DFT results

Task: estimate the r2SCAN result for RbK2Gd(AsO4)2 (P-3m1).
Answer: m$_{n}$* parallel to the (001) plane 2.2 m0 and m$_{e}$* along c 2.3 m0

Q: What does r2SCAN give for BaBi$_{2}$Al$_{4}$O$_{12}$ (No. 87)?
A: The m$_{n}$* parallel to the (001) plane is 0.58 m0 and the m$_{e}$* along c is 0.53 m0.

Q: What does r2SCAN+rVV10 give for C$_{11}$H$_{11}$NO$_{2}$ (No. 11)?
A: The effective electron mass in the b direction is 2.8 m0 and the electron effective mass at 2° from the a axis is 3.8 m0.

Task: estimate the r2SCAN result for Er$_{2}$B$_{2}$O$_{5}$Cl$_{2}$ (No. 55).
Answer: m$_{e}$* along c 1.1 m0, electron effective mass along [100] 1.4 m0 and effective electron mass in the b direction 2.0 m0

Task: estimate the r2SCAN+rVV10 result for Rb$_{3}$ZnBr$_{5}$ (No. 62).
Answer: effective electron mass in the b direction 0.35 m0, m$_{e}$* along c 0.40 m0 and electron effective mass along [100] 0.41 m0

Q: What does r2SCAN+rVV10 give for K$_{2}$AgNbS$_{4}$ (No. 70)?
A: The effective electron mass in the b direction is 1.3 m0, the electron effective mass along [100] is 2.3 m0 and the m$_{e}$* along c is 2.7 m0.

Q: What does r2SCAN give for K$_{2}$GeO$_{2}$S (No. 12)?
A: The electron effective mass at 15° from the normal to the bc plane is 0.36 m0 and the conduction-band effective mass normal to that direction is 0.54 m0.

Task: estimate the r2SCAN result for LiCa$_{2}$NSe (No. 123).
Answer: m$_{n}$* parallel to the (001) plane 0.45 m0 and m$_{e}$* along c 0.36 m0

Task: estimate the r2SCAN+rVV10 result for AgHgBr$_{2}$Cl (No. 11).
Answer: electron effective mass at 12° from the normal to the bc plane 0.24 m0, effective electron mass in the b direction 0.34 m0 and electron effective mass in a direction tilted 12 degrees from the c axis 0.53 m0

Task: estimate the r2SCAN result for Y2Ti2O5Se2 (I4/mmm).
Answer: m$_{n}$* parallel to the (001) plane 0.62 m0

Q: What does r2SCAN give for NiSc7Cl12 (R-3)?
A: The m$_{n}$* parallel to the (001) plane is 3.4 m0 and the m$_{e}$* along c is 1.5 m0.

Task: estimate the r2SCAN+rVV10 result for Na2PbHfTe4 (P2/m, no. 10).
Answer: effective electron mass in the b direction 0.19 m0, m$_{e}$* along [101] 1.1 m0 and m$_{e}$* along [10$\bar{1}$] 48 m0